DFT results

| formula | space group | case | functional | remark | result |
|---|---|---|---|---|---|
| GdNbO4 | C2/c | - | PBEsol | - | shortest O nearest-neighbour distance 1.854 Å; longest O–X distance (X = first-shell neighbor) 1.927 Å |
| SOCl2 | P21/c | - | HSE06+D3 | - | shortest O nearest-neighbour distance 1.429 Å; longest O–X distance (X = first-shell neighbor) 1.429 Å |
| copper tin oxide (CuSnO₂) | No. 12 | - | r²SCAN+D3(BJ) | - | shortest O nearest-neighbour distance 1.934 Å; longest O–X distance (X = first-shell neighbor) 1.934 Å |
| gallium titanium oxide (Ga₄TiO₈) | No. 12 | - | r2SCAN | - | shortest O nearest-neighbour distance 1.830 Å; longest O–X distance (X = first-shell neighbor) 2.066 Å |
| wolframite-type indium orthovanadate | No. 13 | - | r2SCAN | - | shortest O nearest-neighbour distance 1.743 Å; longest O–X distance (X = first-shell neighbor) 2.328 Å |
| C₁₄H₂₄N₂NiO₁₅P₄ | No. 15 | - | rVV10 | - | shortest O nearest-neighbour distance 0.997 Å |
| lanthanum palladium oxide (La₄PdO₇) | No. 12 | - | r2SCAN | - | shortest O nearest-neighbour distance 2.030 Å; longest O–X distance (X = first-shell neighbor) 2.502 Å |
| CsNa₂TaSe₃O | No. 8 | - | HSE06 | - | shortest O nearest-neighbour distance 1.788 Å; longest O–X distance (X = first-shell neighbor) 1.788 Å |
| PbTiGeO₅ | No. 15 | P = 4 GPa | r2SCAN | doubtful: two programs disagree under PBEsol | shortest O nearest-neighbour distance 1.755 Å |
| C18H16O4S2 | P21/c | - | HSE06+D3 | - | shortest O nearest-neighbour distance 1.351 Å; longest O–X distance (X = first-shell neighbor) 1.418 Å |
| low-temperature monoclinic barium bismuth oxide | No. 14 | - | PBEsol | - | shortest O nearest-neighbour distance 2.140 Å; longest O–X distance (X = first-shell neighbor) 2.294 Å |
| PbTiAs2O8 | C2/m | - | HSE06 | - | shortest O nearest-neighbour distance 1.658 Å; longest O–X distance (X = first-shell neighbor) 1.884 Å |
| lead zirconium tin oxide (Pb₂ZrSnO₆) | No. 6 | - | r2SCAN | - | shortest O nearest-neighbour distance 2.004 Å; longest O–X distance (X = first-shell neighbor) 2.209 Å |
| C5H8NO3PS | P21/c | - | r²SCAN+D3(BJ) | - | shortest O nearest-neighbour distance 1.002 Å; longest O–X distance (X = first-shell neighbor) 1.616 Å |
| X2-Sc2SiO5 | C2/c | - | r2SCAN | - | shortest O nearest-neighbour distance 1.620 Å; longest O–X distance (X = first-shell neighbor) 2.334 Å |
| C₁₈H₁₅NO₂ | No. 4 | - | HSE06+D3 | - | shortest O nearest-neighbour distance 1.225 Å; longest O–X distance (X = first-shell neighbor) 1.484 Å |
| zinc tantalate | No. 5 | - | r2SCAN | - | shortest O nearest-neighbour distance 1.803 Å; longest O–X distance (X = first-shell neighbor) 2.169 Å |
| moganite (silicon(IV) oxide) | No. 15 | - | r2SCAN | - | shortest O nearest-neighbour distance 1.611 Å; longest O–X distance (X = first-shell neighbor) 1.622 Å |
| lead molybdenum oxide (Pb₃MoO₆) | No. 12 | - | HSE06 | - | shortest O nearest-neighbour distance 1.849 Å; longest O–X distance (X = first-shell neighbor) 1.957 Å |
| ordered Ba₀.₅Sr₀.₅In₂O₄ | No. 6 | - | r2SCAN | - | shortest O nearest-neighbour distance 2.154 Å; longest O–X distance (X = first-shell neighbor) 2.287 Å |